optB86b-vdW gives the (100) surface of GaAl2As3 [Pmn21] (4.0 Å film) (remark: doubtful: it includes the strain energy of another functional's geometry) a surface energy γ of 0.73 J/m2.

DFT (PBEsol) predicts that a (100)-oriented Au3Ag2In2 surface [C2/m] (film thickness 11.8 Å) has a surface energy γ of 0.75 J/m2.

r2SCAN meta-GGA predicts that the (10-11) surface of TiMo2 [P-3m1] (8.9 Å film) has a surface energy γ of 2.77 J/m2.

DFT (PBEsol) gives a (110)-oriented Fe2HfF8 surface [I-42m] (film thickness 10.4 Å) (remark: doubtful: the cell isn't fully relaxed) a surface energy γ of 0.71 J/m2.

HSE06 hybrid DFT gives the (010) surface of HfIrAl2 [Cmcm] (4.8 Å film) (remark: doubtful: it includes the strain energy of another functional's geometry) a surface energy γ of 2.15 J/m2.

DFT (PBEsol) predicts that the (110) surface of YSc2In2N5 [I4/mmm] (7.0 Å film) has a surface energy γ of 1.00 J/m2.

WC gives a (001)-oriented Te surface [Pm-3m] (film thickness 9.5 Å) (remark: doubtful: it includes the strain energy of another functional's geometry) a surface energy γ of 0.21 J/m2.

GAM gives a (010)-oriented Pb2Cd2S3Te surface [Cm] (film thickness 6.1 Å) (remark: doubtful: it includes the strain energy of another functional's geometry) a surface energy γ of 0.13 J/m2.

r2SCAN meta-GGA predicts that a (100)-oriented K4AgCl5 surface [I4] (film thickness 4.8 Å) has a surface energy γ of 0.21 J/m2.

HSE06 hybrid DFT gives a (10-10)-oriented Sc3RhGa3Si2 surface [P-62m] (film thickness 5.7 Å) (remark: doubtful: it includes the strain energy of another functional's geometry) a surface energy γ of 1.49 J/m2.

HSE06 hybrid DFT gives a (100)-oriented Sc3SeS2 surface [Immm] (film thickness 3.7 Å) (remark: doubtful: it includes the strain energy of another functional's geometry) a surface energy γ of 0.91 J/m2.

optPBE-vdW gives a (010)-oriented Ba2GeNAs surface [P2_1/m] (film thickness 6.3 Å) (remark: doubtful: it includes the strain energy of another functional's geometry) a surface energy γ of 0.49 J/m2.

PET-OMAD-S (machine-learned potential) predicts that a (110)-oriented MgSc2Ir surface [P4/mmm] (film thickness 17.6 Å) has a surface energy γ of 1.12 J/m2.

SevenNet-0 (machine-learned potential) gives a (11-20)-oriented HfZrO surface [P3m1] (film thickness 6.5 Å) a surface energy γ of 1.53 J/m2.

PET-MAD-S 1.6+D3(BJ) (machine-learned potential) gives a (010)-oriented ordered CdS0.6Se0.4 surface [Cm] (film thickness 8.4 Å) a surface energy γ of 0.52 J/m2.

r2SCAN meta-GGA gives the (100) surface of TiCu3 [Pmmn] (6.4 Å film) a surface energy γ of 1.96 J/m2.